DFT results

HSE06 run on chalcopyrite CuBSe2 (I-42d) finished: theoretical smallest valence-to-conduction band separation at the same k-point = 2.38 eV, ρ_calc = 5.68 g/cc, energy above the convex hull of competing phases = -8 meV per atom
HSE06 run on CaAg2GeSe4 (I-42m) finished: theoretical smallest valence-to-conduction band separation at the same k-point = 1.78 eV
HSE06 run on NaInH4 (Cmcm) finished: theoretical smallest valence-to-conduction band separation at the same k-point = 5.62 eV, theoretical band-gap energy (incl. SOC) = 5.21 eV
HSE06 run on RbKSi4O9 (P-1) finished: theoretical smallest valence-to-conduction band separation at the same k-point = 5.65 eV
HSE06 run on LiCuZnSiS4 (Pc) finished: theoretical smallest valence-to-conduction band separation at the same k-point = 3.67 eV
HSE06 run on Dy7As3Se6 (P-31m) (remark: 4f levels left out) finished: theoretical smallest valence-to-conduction band separation at the same k-point = 1.89 eV, theoretical band-gap energy (incl. SOC) = 0.69 eV
r2SCAN+rVV10 run on Cd3Zn7Cl16 (Pm) finished: theoretical smallest valence-to-conduction band separation at the same k-point = 3.05 eV
HSE06 run on Y3NbO7 (Imma) finished: theoretical smallest valence-to-conduction band separation at the same k-point = 4.33 eV
HSE06 run on Li4Ag19GaBr24 (P3m1) finished: theoretical smallest valence-to-conduction band separation at the same k-point = 2.23 eV
HSE06 run on Si2O3 (R-3) finished: theoretical smallest valence-to-conduction band separation at the same k-point = 5.80 eV
HSE06 run on InAlSb2 (P-4m2) finished: theoretical smallest valence-to-conduction band separation at the same k-point = 1.27 eV, theoretical band-gap energy (incl. SOC) = 1.03 eV
HSEsol run on BaLaAlHfO6 (F-43m) finished: theoretical smallest valence-to-conduction band separation at the same k-point = 5.10 eV, ρ_calc = 7.80 g/cc, energy above the convex hull of competing phases = 105 meV per atom